{"compound": "Hf", "space_group": "P63/mmc", "system": "Mg migration by the vacancy mechanism, on Hf's site, paired with a vacancy of Hf", "method": "r2SCAN meta-GGA", "remark": "this method missed its lab check on differences between solutes", "diffusion activation energy at the equilibrium vacancy concentration [eV]": 3.50, "Q at fixed vacancy concentration [eV]": 0.98}
{"compound": "aqueous-phase [Co(C5HF6O2)(H2O)4]+", "system": "octahedral, quartet, ligand bound by 2 carbonyl O; ligand, in any protonation state: hexafluoroacetylacetonate", "method": "ωB97M-V/SMD//B3LYP-D4 with no outer waters", "IAO-derived charge on the cobalt atom [e]": 1.43, "intrinsic atomic orbital charge on the hexafluoroacetylacetonate ligand [e]": -0.78, "mean IAO charge of the aqua ligands [e]": 0.09, "charge of the most positive hydrogen atom in the intrinsic atomic orbital basis [e]": 0.435, "Co spin population": 2.79}